DFT results

- Ag4Bi3GeTe8 (R-3m): r2SCAN+rVV10 worst-axis ρ_0λ 46.1 ×10⁻¹⁶ Ω m²
- Ag4Au3Zn (C2/m): DFT (r2SCAN) worst-axis ρ_0λ 11.8 ×10⁻¹⁶ Ω m²
- Ca3Pt2Zn4 (C2/m): DFT (r2SCAN) worst-axis ρ_0λ 22.9 ×10⁻¹⁶ Ω m²
- Tb2Al3Ge4 (Cmce): DFT (r2SCAN) worst-axis ρ_0λ 71.7 ×10⁻¹⁶ Ω m²
- Ca3Zn2 (Immm): DFT (r2SCAN) worst-axis ρ_0λ 46.5 ×10⁻¹⁶ Ω m²
- YAu4Ge2 (Cmmm): DFT (r2SCAN) worst-axis ρ_0λ 15.5 ×10⁻¹⁶ Ω m²
- TmTi2Ga4 (I4/mmm): DFT (r2SCAN) worst-axis ρ_0λ 22.5 ×10⁻¹⁶ Ω m²
- LaMg6Ga2 (P4/mmm): DFT (r2SCAN) worst-axis ρ_0λ 17.9 ×10⁻¹⁶ Ω m²
- Y4CuAg2Al (R-3m): DFT (r2SCAN) worst-axis ρ_0λ 17.1 ×10⁻¹⁶ Ω m²
- MgGa4Al3 (Pmma): DFT (r2SCAN) worst-axis ρ_0λ 9.15 ×10⁻¹⁶ Ω m²
- IrCuSn2 (P-3m1): DFT (r2SCAN) worst-axis ρ_0λ 19.4 ×10⁻¹⁶ Ω m²
- YHfCu (I4/mmm): DFT (r2SCAN) worst-axis ρ_0λ 65.6 ×10⁻¹⁶ Ω m²